Q: What does rev-vdW-DF2 give for inward hopping of O at the Si termination of NiSi2(111) (O_ads → O_sub for the weakest-bound of 3 adatoms per cell (5.9 atoms nm⁻²), minimum-energy sites, subsurface site taken within the first 2.58 Å, coadsorbates staying on the surface) (remark: not checked against measurements; the layer reconstructs the surface, and other reconstructions may be lower; metastable, as a structure with a displaced host atom lies lower; the saddle leads to a state with a displaced host atom; not the effective barrier, as the route passes a lower minimum that would trap the atom)?
A: The energy of the saddle point relative to the starting site (without zero-point energy) is 1.11 eV.

Q: What does PBEsol on r2SCAN+rVV10 geometries give for an MFM capacitor at V = 0 (film: Pca21 HfO2 (001), both electrodes: TiN (111) with Ti termination) (8 cation planes thick, rock-salt TiN strained to fit the film, abrupt single-domain model, polarization counted from cubic fluorite, with 1/2 O removed for each outermost cation at its top interface, polarized away from the top interface) (remark: not checked against measurements)?
A: The shift of the top interface's electron barrier from the stoichiometric interface's is 0.06 eV.

Task: estimate the DD-RSH-CAM result for interstitial Li in α-germanium monoselenide [Pnma] (remark: the carriers may be the host's own; a lower state may be missing; a further charge may be stable; this method missed its lab check).
Answer: only stable charge 1 e

Task: estimate the DFT (PBEsol) result for Ru substituting for Co at the coincidence interface of Si-terminated CoSi2(111) with Si-terminated 3C-SiC(111) (area per solute 1.10 nm², supercell with 9:13 surface cells, rotation angle 13.9°, in-plane strains in SiC of 1.5% and 1.5%) (remark: the same calculation in r2SCAN missed its lab check; an idealized interface, with no sites tried inside the SiC).
Answer: Rice-Wang change in the work of separation per solute atom (negative if embrittling) (solute on the CoSi2 fracture surface) 0.22 eV

Task: estimate the LAK on r2SCAN geometries result for an O atom (bonded to 1 Ga and 3 Zn at 1.86 to 2.25 Å) in amorphous Ga-Zn oxide (Ga:Zn = 1:1) (defect-free, quenched sample 7) (remark: such values missed their lab check; a learned potential made the glass).
Answer: quadrupole coupling C_Q of ¹⁷O 2.20 MHz

Q: What does r2SCAN+rVV10 give for the 6-cation-layer free-standing (001) slab of α-PbO2-structured TiO2 (Pbcn) (2 HF adsorbed per side per 50 Å², (2×1) surface unit cell, indices of the 4.5 × 5.5 × 4.9 Å bulk cell) (remark: not checked against measurements; these methods wrongly put other TiO2 phases below rutile)?
A: The energy relative to the bulk rutile (P42/mnm) phase and free HF at 0 K is 43.6 meV per cation and the energy of the crystal that it was cut from relative to the bulk rutile (P42/mnm) phase is -26.6 meV per cation.

Q: What does rev-vdW-DF2 give for a single Nb-for-Mo substitution 0.1 Å deep in the Mo/Si-terminated (110) slab of tetragonal MoSi2?
A: The height of Nb above the clean surface's top atoms is 0.08 Å, the displacement of Nb from the lattice site is 0.18 Å, the distance from Nb to the nearest Si is 2.65 Å, the Bader charge of Nb is 0.70 e and the largest displacement of a host atom is 0.05 Å.

Q: What does r2SCAN meta-GGA give for iron on an osmium site at an I2-type (0001) stacking fault in Os (osmium) [P63/mmc]?
A: The Bader charge of Fe (on the site nearest the fault plane) is 0.62 e, the distance from Fe to its nearest atom (on the site nearest the fault plane) is 2.678 Å, the Bader charge of Fe (far from the fault) is 0.58 e, the distance from Fe to its nearest atom (far from the fault) is 2.665 Å and the relaxation volume (far from the fault) is -1.8 Å³.

Task: estimate the HSE06 on r2SCAN geometries result for titanium interstitial in hydrogenated silicon nitride glass (SiN:H), 20 at.% hydrogen (most stable site in each amorphous cell, cell-averaged) (remark: not checked against measurements; the glass is a bond-switching model; this method may prefer other sites).
Answer: transition level above valence band (+1/0) 2.87 eV

Task: estimate the HSE06 on r2SCAN+rVV10 geometries result for polar Pca2₁ ZrO2 with cation-site fractions of 3.12% Si and 3.12% Ti (zero external stress, single Zr30SiTiO64 SQS cell, lowest-lying free (unconstrained) switching path found, 32-f.u. cell) (remark: not checked against measurements; the polar phase is strongly distorted).
Answer: switching barrier 0.8 meV per formula unit

Task: estimate the PBEsol on rescaled r2SCAN geometries result for a freestanding 1.15-nm-diameter nanowire oriented along the [2-1-10] direction of Ta2N (ditantalum nitride) [P-3m1] (periodic Ta16N8 cell of 24 atoms, current parallel to the wire, at 300 K) (remark: not checked against measurements).
Answer: ballistic conductance 5.32 G₀, ballistic conductance per cross-sectional area 0.398 ×10¹⁵ S/m², ratio to the bulk's ballistic conductance per area 0.576, ratio to the bulk's conductivity (at the same constant relaxation time) 0.224 and share of the ballistic conductance in the majority spin channel 61 %

Task: estimate the r2SCAN + T-matrix result for a substitutional Br impurity in C (carbon) [Fd-3m] (charge state +1) (remark: not checked against measurements).
Answer: lowest resonant phonon-scattering frequency (sharp or broad, from the scattering phase shifts) 7.6 THz

Q: What does r2SCAN on HSE06 geometries give for a vacant Al site complexed with Si replacing Al in AlN (aluminum nitride) (charge +1, spin 3/2, about C1 symmetry, nucleus: Si with 4 N at 1.70 to 1.79 Å, part of the defect, 5.02 Å from the atom with the most spin) (remark: the ground state is unsure; the isotropic part lacks core polarization)?
A: The isotropic ²⁹Si hyperfine coupling a is 3.42 MHz and the axial ²⁹Si hyperfine coupling b (A∥ = a + 2b) is -0.16 MHz.

Task: estimate the DFT (PBEsol) result for interstitial F in CuAl [C2/m] (one host Cu atom dislodged from its regular site, lattice angle β of 125°) (remark: not checked against measurements; a lower pair with a displaced host atom isn't counted).
Answer: formation energy relative to that of F's most stable site (extreme Cu-rich limit, where a native defect costs no energy) 0.12 eV, formation energy relative to that of F's most stable site (extreme Al-rich limit, where a native defect costs no energy) 0.58 eV and formation energy relative to that of F's most stable site (chemical potentials midway between their two extremes) 0.35 eV

Task: estimate the HISS result for a near-interface O vacancy complexed with 2 F atoms at a-Al2O3/monolayer MoS2 (a-Al2O3 side of interface 1, d = 1.5 Å) (remark: one site in one model; includes a wider rearrangement of the stack; a lower structure may be missing; not checked against measurements).
Answer: passivation reaction energy (negative if exothermic) exchanging atoms with F2 molecules (Fermi level at mid-gap of monolayer MoS2) -7.20 eV and passivation reaction energy (negative if exothermic) from 2 HF, releasing H2 (Fermi level at mid-gap of monolayer MoS2) -1.12 eV

Task: estimate the HSE06 hybrid DFT result for a vacant O site complexed with Hf replacing Y in cubic yttrium(III) oxide [Ia-3] (charge 0, spin 1/2, on the Y site with 6 O at a mean 2.28 Å, about C1 symmetry, nucleus: O with 4 Y at 2.23 to 2.26 Å, 2.24 Å from the atom with the most spin).
Answer: isotropic ¹⁷O hyperfine coupling a -7.03 MHz, axial ¹⁷O hyperfine coupling b (A∥ = a + 2b) -2.14 MHz, quadrupole coupling eQVzz/h of ¹⁷O -0.72 MHz, field-gradient asymmetry η 0.43, net spin on the atom (in its Voronoi cell) 0.055 electrons and net s spin on the atom (in its PAW sphere) 0.001 electrons